Simulation summary

r2SCAN+D3(BJ) run on Mo3ReS6Se2 [Imm2, #44], vanadium at the Mo position (next to 6 S), 1/6 substitution finished: density of states within about 0.4 eV of the Fermi level = 0.246 states/eV per atom
PBEsol run on HfWTi2O8 [P-4m2, #115], N_O center (next to 1 Ti and 2 W), with 6.25% nitrogen (remark: doubtful: the cell isn't fully relaxed) finished: density of states within about 0.4 eV of the Fermi level = 0.248 states/eV per atom
HSE06 run on ordered CaRu2BSn0.5Si1.5 [I4mm, #107] finished: density of states within about 0.4 eV of the Fermi level = 0.224 states/eV per atom, energy of mixing from CaRu2BSi2 and CaRu2BSn2 in the P4/mmm structure = 8.331 meV/atom
r²SCAN run on MgCd3Cu6Si2 [P3m1] (remark: doubtful) finished: density of states within about 0.4 eV of the Fermi level = 0.206 states/eV per atom
HSE06 run on MgIr4Zn2Ga [P4/mmm, #123], Pb_Ga center, 1/4 substitution finished: density of states within about 0.4 eV of the Fermi level = 0.259 states/eV per atom
r2SCAN+SOC run on LaFeAl11 [P-1], neutral H interstitial, 26-atom cell finished: density of states within about 0.4 eV of the Fermi level = 0.414 states/eV per atom
PBEsol run on CuMn2Ge2 [Pmma, #51] finished: density of states within about 0.4 eV of the Fermi level = 0.597 states/eV per atom, spin polarisation near the Fermi level = -9.29 %, largest spin moment on one atom = 1.795 μB
MS-PBEl run on L12 TiPd3 [Pm-3m, #221] (remark: doubtful: the average over energy may be far from the value at the Fermi level itself, and can even change the other way) finished: density of states within about 0.4 eV of the Fermi level = 0.687 states/eV per atom
PBEsol run on inverse perovskite La3InO, Va_O⁰ center, calculated in a cell of 40 atoms finished: density of states within about 0.4 eV of the Fermi level = 0.787 states/eV per atom
rev-vdW-DF2 run on NbMoSe2Te2 [P-6m2, #187], Br_Te center, 1/8 substitution (remark: doubtful: the cell may not be fully relaxed) finished: density of states within about 0.4 eV of the Fermi level = 0.392 states/eV per atom
TM run on PtCuAl2 [Fm-3m], neutral Pt-on-Cu antisite, 32-atom cell finished: density of states within about 0.4 eV of the Fermi level = 0.228 states/eV per atom
r²SCAN run on TiV2MoN4 [P3m1, #156], Va_V⁰ center (site 1 of 2), calculated in a cell of 32 atoms finished: density of states within about 0.4 eV of the Fermi level = 0.488 states/eV per atom
PBEsol run on InGa4Bi [F-43m, #216], Tl_Ga center, with 6.25% thallium finished: density of states within about 0.4 eV of the Fermi level = 0.435 states/eV per atom
MS-B86bl run on Hf4AuC2S [P-6m2, #187], Kr_i⁰ center, calculated in a cell of 32 atoms finished: density of states within about 0.4 eV of the Fermi level = 0.321 states/eV per atom
HSE06 run on ZrNiInSe3 [Cmcm, #63] finished: density of states within about 0.4 eV of the Fermi level = 0.366 states/eV per atom
HSEsol run on ScNiSn [P-62m, #189], Va_Sn⁰ center, calculated in a cell of 27 atoms finished: density of states within about 0.4 eV of the Fermi level = 0.352 states/eV per atom
r²SCAN run on NbMoSi2C4 [P3m1, #156], P_Si center (site 1 of 2), 1/8 substitution finished: density of states within about 0.4 eV of the Fermi level = 0.429 states/eV per atom
r²SCAN run on PtAl4Si [P4/mmm, #123], Pt_Al⁰ center, calculated in a cell of 24 atoms finished: density of states within about 0.4 eV of the Fermi level = 0.289 states/eV per atom
HSE06 run on Mg2PdGa8 [P4/mmm, #123] finished: density of states within about 0.4 eV of the Fermi level = 0.306 states/eV per atom
PBEsol run on ordered Sn3SbTe0.5Se1.5 [P-1, #2] finished: density of states within about 0.4 eV of the Fermi level = 0.482 states/eV per atom
r²SCAN run on FeNi14Si [P4/mmm, #123], C_i⁰ center, calculated in a cell of 32 atoms finished: density of states within about 0.4 eV of the Fermi level = 0.909 states/eV per atom, spin polarisation near the Fermi level = -57.26 %, net spin moment of the cell = 20.18 μB, largest spin moment on one atom = 3.128 μB
LDA run on Zr2VAl3 [R-3m, #166], neutral vanadium antisite on the Al site, calculated in a cell of 24 atoms finished: density of states within about 0.4 eV of the Fermi level = 0.947 states/eV per atom
HSE06 run on Zr2AgS4 [I41/amd, #141], Sc_Zr center, 1/8 substitution finished: density of states within about 0.4 eV of the Fermi level = 0.301 states/eV per atom
r2SCAN+rVV10 run on PtCoO2 delafossite finished: density of states within about 0.4 eV of the Fermi level = 0.156 states/eV per atom
rVV10 run on MnS2 [Pm], neutral S vacancy (site 2 of 4), 24-atom cell finished: density of states within about 0.4 eV of the Fermi level = 0.296 states/eV per atom, spin polarisation near the Fermi level = -2.16 %
LDA run on BaIrSbF [P4/nmm, #129] finished: density of states within about 0.4 eV of the Fermi level = 0.460 states/eV per atom
rev-vdW-DF2 run on TiPtS4 [P-3m1], Fe substituting for Ti, 1 in 4 finished: density of states within about 0.4 eV of the Fermi level = 0.303 states/eV per atom, spin polarisation near the Fermi level = -41.76 %, net spin moment of the cell = 1.561 μB, largest spin moment on one atom = 1.402 μB
SCAN+rVV10 run on PtPb3Bi [P42/mnm], Sn substituting for Bi, 1 in 8 finished: density of states within about 0.4 eV of the Fermi level = 0.409 states/eV per atom
r2SCAN+rVV10 run on B2 CoGa [Pm-3m], Sn substituting for Co, 1 in 16 finished: density of states within about 0.4 eV of the Fermi level = 0.411 states/eV per atom, spin polarisation near the Fermi level = 5.27 %, net spin moment of the cell = 9.638 μB, largest spin moment on one atom = 0.844 μB
vdW-DF-C09 run on BaMgZn2 [R-3m] finished: density of states within about 0.4 eV of the Fermi level = 0.680 states/eV per atom
HSE06 run on La4CuZn [P4/mmm, #123], Cd_Cu center, 1/4 substitution finished: density of states within about 0.4 eV of the Fermi level = 0.934 states/eV per atom
HSE06 run on ZrMoN2 [Pnma], O substituting for N (next to 3 Mo and 3 Zr), 1 in 16 finished: density of states within about 0.4 eV of the Fermi level = 0.183 states/eV per atom